Within GGA-PBEsol, a sheet of VFeCl6 is found to have an enthalpy of formation of -1.06 eV per atom.
TaW2Mo (P2/m) (-2% strain applied along the [010] axis) was studied in WC, where its density of states N(E) averaged over approximately EF ± 0.2 eV equals 0.379 states/eV per atom and its average vF equals 7.785 10⁵ m/s.